First-principles data

Crystal & Symmetry & Case & Theory & Remark & Result \\
\hline
rhombohedral indium gallium zinc oxide & R3m & hafnium dopant on a gallium site & r²SCAN with HSE06 band edges & a further charge may be stable; this method missed its lab check & highest stable charge 1 e; lowest stable charge 0.00 e \\
α-aluminium oxide & R$\bar{3}$c & antimony dopant on an aluminum site, total magnetization (μB): 1 for q = -3, 0 for q = -4, metastable minimum for q = -4 & DD-r²SCAN & one charge is never the lowest (negative U); an unsure charge correction & mass-weighted displacement ΔQ between the charge states (-3/-4) 3.01 amu^½ Å; largest displacement of an atom between the charge states (-3/-4) 0.23 Å \\
MFM capacitor at 0 V (ferroelectric: tetragonal P4mm BaTiO$_3$ (001), both electrodes: V (001)) & - & 17 cation planes thick, ending in BaO, bcc V strained to fit the film, abrupt single-domain model, polarity named as it started, at the interface that the polarization points toward & r²SCAN+rVV10 & not checked against measurements; the electrode is strained by up to 5.9%; the film lost most of its polarization as it relaxed & distance from the film's outermost cations to the electrode's first plane 2.61 Å; buckling of the electrode's first plane 0.55 Å; Bader charge of the nearer half of the electrode 2.21 e/nm²; mean Bader charge of the film's outermost O -1.30 e; greatest height of the film's O beyond its outermost cations 0.52 Å \\
hexagonal aluminum nitride & P6$_3$mc & 30° 1/3⟨1-100⟩ partial dislocation on the basal plane, Burgers vector 1/3⟨1-100⟩, line along ⟨11-20⟩, glide plane (0001), core structure: shuffle set, without the glide set's core column, dipole array with cores 14 Å apart & DFT (r2SCAN) & this method missed its lab check & core energy above that of the lowest structure in r2SCAN (mean of the Al and N cores) 0.734 eV/Å \\
H$_2$O adsorbed on fluorinated wurtzite ZnO(0001), with 5.6 bridging F per nm² & - & 0.92 intact molecules per nm² & RPBE-D3//r²SCAN+rVV10 & not checked against measurements; the slab has an unscreened polarization field; a bond of the surface opens & adsorption energy (negative if bound) -0.95 eV \\
densified amorphous SiO$_2$ network & - & one Ne atom, at the migration bottleneck of one glass model, inside a ring with 10 Si and 10 O members, centred 1.84 Å from the nearest atom before gas insertion, tightest contact 2.28 Å from guest Ne to host O & r²SCAN+rVV10 & not checked against measurements; the glass is a bond-switching model & barrier to permeation (highest point of the easiest path through the glass, relative to the free gas) 0.77 eV; barrier to diffusion (highest point of the easiest path through the glass, relative to the lowest site) 0.91 eV; zero-point correction to the barrier to permeation 0.03 eV \\
gas-phase reaction Al(nPr)3 → Al(nPr)2 + nPr & - & - & CCSD(T)//PBE0-D3(BJ) & not checked against measurements & bond dissociation enthalpy at 298 K 327.7 kJ/mol \\
cubic molybdenum & Im$\bar{3}$m & unsupported (100) film with a thickness of 1.1 nm, made, 7 atomic layers thick, top surface covered by an ordered chlorine overlayer at 10.1 atoms nm⁻², T = 300 K, current ∥ [001] & DFT (r2SCAN) & not checked against measurements; its moments are unsure; the adsorbed atoms are so close that they probably repel and overlap; a lower magnetic state may have been missed & ballistic conductance per width (Fermi level shifted by -0.2 eV) 11.6 G₀/nm; ballistic conductance per width (Fermi level shifted by -0.1 eV) 12.1 G₀/nm; ballistic conductance per width (Fermi level shifted by +0.1 eV) 13.2 G₀/nm; ballistic conductance per width (Fermi level shifted by +0.2 eV) 13.5 G₀/nm \\
chlorine-terminated silicon (100) in the 2×1 reconstruction (one Cl at each end of every dimer) & - & one impact of a neutral 35 eV Ar atom, incident along the normal, aimed at a point 0.1 Å from the highest Si atom, on a line that passes 0.75 Å from Cl 1.9 Å above the top and 0.10 Å from Si at the top, slab at 0 K & r²SCAN molecular dynamics & one trajectory, not a mean & greatest depth of the Ar (below the host's highest atom, negative above it) -1.26 Å; closest approach of the projectile to any Cl atom 1.58 Å; closest approach of the projectile to any Si atom 2.17 Å; greatest recoil energy of any of the slab's Si atoms 4.72 eV; greatest recoil energy of any of the slab's Cl atoms 20.71 eV \\
gas-phase oxidative addition Pt(acac)2 + NH3 → PtH(acac)2(NH2) & - & acac: acetylacetonate & PBE0-D3(BJ)//ωB97X-D3(BJ) & the same calculation in ωB97M-V missed its lab check on activation energies & activation enthalpy at 298 K (from separated reactants, singlet path) 162.9 kJ/mol \\
pseudomorphic V overlayer on Ir(111) & - & 2 ML & r²SCAN+rVV10 & - & work function 4.36 eV; shortest distance from the first layer to substrate Ir 2.60 Å; Bader charge per atom of the first layer 0.59 e; magnitude of the top layer's Hirshfeld spin moment per atom 1.29 μB; top layer's d-band centre relative to the Fermi level 0.66 eV \\
the second intermediate in the aqueous cleavage of the Si-O bond of Si(OH)3-OH by acetic acid & - & 3 further explicit waters, etchant at 1 mol/L, associative path; at this point: adduct & B3LYP-D4/C-PCM & - & Si-O distance (bond to the leaving group) 1.844 Å \\